Simulation summary

DFT (PBEsol) predicts that an Al substitutional on Zn (Al_Zn) in monoclinic SnZnSi2O7 (space group C2/c) (sublattice concentration 1/4) has a net spin moment of the cell of 0.934 μB and a largest spin moment on one atom of 0.195 μB.
r2SCAN meta-GGA predicts that a Ru substitutional on Fe (Ru_Fe) in tetragonal Ni7Co2Fe2Mn (space group P4/mmm) (sublattice concentration 1/8) has a density of states within about 0.4 eV of the Fermi level of 0.611 states/eV per atom, a spin polarisation near the Fermi level of -47.49 %, a net spin moment of the cell of 71.01 μB and a largest spin moment on one atom of 3.644 μB.